First-principles data

amorphous InGaZnO4 of low density (4.75 g/cm³), O atom (bonded to 3 In and 1 Zn; 3.38 Å from the defect) at an O vacancy holding one H (charge -1; as H on metal; the missing O was bonded to 1 In, 1 Ga and 1 Zn; nearest metals In at 1.7 Å, Zn at 1.8 Å, Ga at 2.3 Å, In at 3.7 Å and In at 4.2 Å) by DFT-r2SCAN (remark: such values missed their lab check; a learned potential made the glass; metals trap two of the electrons, and in HSE06 such forms are almost never as stable as charge +1) -> ¹⁷O C_Q 2.35 MHz, quadrupole asymmetry parameter η 0.84